Computed values

Q: What does r2SCAN shifted to the HSE06 gap + spin-orbit coupling give for K₂BaPa₂O₇ [I4/mmm]?
A: The refractive index at 589 nm (across c) is 1.86 and the refractive index at 589 nm (along c) is 1.91.

Task: estimate the r2SCAN shifted to the HSE06 gap result for TlAcBi₂O₆ [R3].
Answer: refractive index at 589 nm (across c) 2.49 and refractive index at 589 nm (along c) 2.37

Q: What does r2SCAN+rVV10 shifted to the HSE06 gap give for C₄H₂Cl₂O₃ [P-1]?
A: The refractive index at 589 nm (at 4° from b) is 1.72, the refractive index at 589 nm (at 16° from c) is 1.73 and the refractive index at 589 nm (nearly perpendicular to the bc plane) is 1.84.

Task: estimate the r2SCAN shifted to the HSE06 gap result for Cs₂Sr₂NpO₆ [C2/m].
Answer: refractive index at 589 nm (perpendicular to the ab plane) 1.77, refractive index at 589 nm (along a) 1.82 and refractive index at 589 nm (along b) 1.83

Q: What does r2SCAN shifted to the HSE06 gap give for MnGa₂S₄ [P-42m]?
A: The refractive index at 589 nm (across c) is 2.39 and the refractive index at 589 nm (along c) is 2.45.

Task: estimate the r2SCAN shifted to the HSE06 gap result for SrAl₂O(BO₃)₂ [R-3c].
Answer: refractive index at 589 nm (across c) 1.55 and refractive index at 589 nm (along c) 1.51

Q: What does r2SCAN+rVV10 shifted to the HSE06 gap give for CaMgSbI [R-3m]?
A: The refractive index at 589 nm (across c) is 2.81 and the refractive index at 589 nm (along c) is 2.73.

Q: What does r2SCAN+rVV10 shifted to the HSE06 gap give for C₁₂H₁₆K₂N₁₂O₁₆Zn [C2/m]?
A: The refractive index at 589 nm (perpendicular to the ab plane) is 1.48, the refractive index at 589 nm (along b) is 1.79 and the refractive index at 589 nm (along a) is 1.81.